Calculations on a free-standing (001) film of 4 cation layers cut from tetragonal (P42/nmc) Hf0.5Zr0.5O2 (indexed on a 3.6 × 3.6 × 5.2 Å cell, Hf and Zr in alternate planes, in-plane lattice relaxed, with areas as cut, bare) with HSE06 on r²SCAN+rVV10 geometries (remark: not checked against measurements; the film left that phase as it relaxed, and what it became depends on the search) yield a slab energy in excess of the bulk crystal divided by the total area of both surfaces of 0.662 J m⁻² and a ΔE_tot w.r.t. the bulk P21/c phase of 389.3 meV per cation. Calculations on a vacuum-separated ZrO₂ (011) slab containing 8 cation planes and constructed from the non-centrosymmetric orthorhombic structure (space group Pca2_1) (bulk polarization along c, pristine surfaces) with PBEsol on r²SCAN+rVV10 geometries (remark: not checked against measurements; includes the effect of the field from its faces' net charge; it may have no barrier to the lower form; only metastable) yield a slab energy in excess of the bulk crystal divided by the total area of both surfaces of 1.573 J m⁻² and a ΔE_tot w.r.t. the bulk P21/c phase of 516.7 meV per cation.